Computed values

ordered Ga$_{0.875}$Al$_{0.125}$As (space group F$\bar{4}$3m), Ag$_{\mathrm{Al}}$ center, alloy with an ordered atomic arrangement | DD-RSH-CAM (remark: this charge state isn't settled) | nearest-neighbor Ag-As distance (charge state +1): 2.50 Å | Ag off-site displacement, q = +1: 0.02 Å | nearest-neighbor Ag-As distance (charge state 0): 2.51 Å | Ag off-site displacement, q = 0: 0.00 Å | nearest-neighbor Ag-As distance (charge state -1): 2.51 Å | Ag off-site displacement, q = -1: 0.01 Å